DFT-r2SCAN gives MnFeCo3Ni3 in P-4m2 (-3% biaxial strain in the (001) plane) (remark: doubtful: two programs disagree under PBEsol) a density of electronic states g(E) within roughly 0.2 eV on either side of the Fermi level of 0.555 states/eV per atom and a spin polarisation near the Fermi level of -43.80 %.